First-principles data

Formula & Space group & Case & Theory & Result \\
\hline
PtCs$_{2}$IBr$_{3}$ & #38 & Te replacing I, substituted fraction x = 1/4 & DFT (PBEsol) & M$_{tot}$ per cell 1 Bohr magnetons; highest spin moment of any atom 0.239 Bohr magnetons \\
CoFe$_{2}$Mn (0 1 0) surface & #65 & film thickness 3.9 Å & MEAM (force field) & surface formation energy 2.1 J/m^2 \\